Simulation summary

EuCu2Sn2 in C2/m, no. 12, in the CaCu2Sn2 lattice by MACE-MPA-0 (machine-learned potential) (remark: without LO-TO splitting) -> highest phonon wavenumber at q = 0 (without LO–TO splitting) 193 cm-1